First-principles data

formula & symmetry & case & theory & result \\
\hline
NbRu2Mg & Fm-3m & - & PET-OMat-S (machine-learned potential) & K$_{0}$ 184 GPa \\
SrAuAl2Ge & I4mm & at 1.5 GPa & r²SCAN & unit cell dimension a 4.271 Å; lattice constant c 11.23 Å; ρ 6.668 g/cm^3; mean distance to the closest neighbouring atom 2.693 Å; minimum distance from Al to its nearest neighbors 2.533 Å; largest Al–ligand distance in the first coordination shell 3.020 Å \\